BaAu (No. 166)
functional: DFT-r2SCAN
E_f: -0.68 eV per atom

Hf4Nb4NiPd3 (No. 107)
functional: DFT-r2SCAN
E_f: -0.37 eV per atom